Simulation summary

[r2SCAN meta-GGA] Hf3NiC (Cmcm): reflectance (450 nm) = 41 %, reflectance (550 nm) = 53 %, reflectance (633 nm) = 58 %, reflectance (650 nm) = 59 %
[r2SCAN meta-GGA] LaPdCu (C2/m): reflectance (450 nm) = 48 %, reflectance (550 nm) = 50 %, reflectance (633 nm) = 47 %, reflectance (650 nm) = 47 %
[r2SCAN meta-GGA] Ti₃Ru (Immm): reflectance (450 nm) = 54 %, reflectance (550 nm) = 55 %, reflectance (633 nm) = 58 %, reflectance (650 nm) = 58 %
[r2SCAN meta-GGA] SrAl₂Sn₂ (I4/mmm): reflectance (450 nm) = 61 %, reflectance (550 nm) = 59 %, reflectance (633 nm) = 53 %, reflectance (650 nm) = 53 %